Crystal  Symmetry  Theory  Result
Nb9Se  P4/m  r²SCAN+rVV10  density 8.61 g/cm³; cohesive energy 6.47 eV/atom; states at Fermi level 0.932 per eV per atom
F<sub>2</sub>Na  I4/mmm, tetragonal  r²SCAN+rVV10  density 2.60 g/cm³; energy above competing phases 22 meV/atom; cohesive energy 2.96 eV/atom
B<sub>3</sub>Cs<sub>2</sub>F<sub>12</sub>Tl  P-4m2, tetragonal  DFT-PBE  density 3.66 g/cm³; energy above competing phases 11 meV/atom; cohesive energy 4.90 eV/atom
W3Si4N9  P-6m2  DFT-PBE  density 7.24 g/cm³; energy above competing phases 46 meV/atom; cohesive energy 6.49 eV/atom; states at Fermi level 0.09 per eV per atom
NaO<sub>6</sub>UV  P3, trigonal  DFT (r2SCAN)  density 5.57 g/cm³; energy above competing phases 120 meV/atom; cohesive energy 5.87 eV/atom
UNSe  P4/nmm  DFT (r2SCAN)  density 10.54 g/cm³; energy above competing phases -84 meV/atom; cohesive energy 5.91 eV/atom; states at Fermi level 0.53 per eV per atom
PdRhTe2  P-3m1  r²SCAN+rVV10  density 9.33 g/cm³; energy above competing phases 51 meV/atom; cohesive energy 4.19 eV/atom; states at Fermi level 0.53 per eV per atom
AgCsCu<sub>2</sub>Te<sub>2</sub>  P-1, triclinic  r²SCAN+rVV10  density 6.51 g/cm³; energy above competing phases 13 meV/atom; cohesive energy 3.31 eV/atom
FeMnSb  P6<sub>3</sub>mc, hexagonal  DFT (r2SCAN)  density 7.82 g/cm³; energy above competing phases 256 meV/atom; cohesive energy 3.38 eV/atom; states at Fermi level 0.29 per eV per atom
CsF4  I-42d  DFT (r2SCAN)  density 3.43 g/cm³; energy above competing phases 24 meV/atom; cohesive energy 2.08 eV/atom
RhSiTi  P-62m, hexagonal  DFT (r2SCAN)  density 6.92 g/cm³; energy above competing phases 22 meV/atom; cohesive energy 5.93 eV/atom; states at Fermi level 0.75 per eV per atom
PtRb<sub>2</sub>Se<sub>2</sub>  Immm, orthorhombic  r²SCAN+rVV10  density 6.05 g/cm³; energy above competing phases -93 meV/atom; cohesive energy 3.68 eV/atom
CoScSi  P-62m, hexagonal  DFT (r2SCAN)  density 5.09 g/cm³; energy above competing phases 169 meV/atom; cohesive energy 5.09 eV/atom; states at Fermi level 0.49 per eV per atom
Cs2BiInI6  I4/m  DFT (r2SCAN)  density 4.56 g/cm³; energy above competing phases 26 meV/atom; cohesive energy 2.42 eV/atom
Ca2H(BH4)3  Pm  DFT (r2SCAN)  density 1.21 g/cm³; energy above competing phases 58 meV/atom; cohesive energy 3.32 eV/atom
CsMo2I2Br5  I-42d  r²SCAN+U+rVV10  density 4.92 g/cm³; energy above competing phases 79 meV/atom